Computed values

compound & symmetry & case & theory & closest separation of the Au atom pair [Å] \\
\hline
Mg$_{4}$Pd$_{9}$AuP$_{4}$ & Cm, no. 8 & far pair & r2SCAN & 4.908 \\
Ca$_{4}$Mg$_{2}$Pd$_{5}$AuAs$_{8}$ & Amm2, no. 38 & close pair & r2SCAN & 4.268 \\
Pt16Au2Ag9 & Cm & middle pair & r2SCAN & 3.892 \\